Compound, Space group, System, Method, Result
HfZr7N8, C2/m, -, MACE-MPA-0 (machine-learned potential), atomic volume 12.2 Å³/atom
Zr2Ti3N5, R-3m, (0001)-plane biaxial strain: +3%, PBEsol, a 3.174 Å; lattice constant c 36.75 Å; theoretical density 6.154 g/cm^3; mean nearest-neighbour (NN) spacing 2.187 Å; smallest first-neighbour distance of nitrogen 2.156 Å; longest N–neighbour distance in the first coordination sphere 2.257 Å
willemite-II silicon nitride, -, shear strain of +2.25% between the [001] and [110] directions, r2SCAN+D4, energy relative to the unstrained structure 3.528 meV atom⁻¹; τ_shear 5.282 GPa
In5P2As3, Imm2, -, LDA, formation energy per atom -0.21 eV atom⁻¹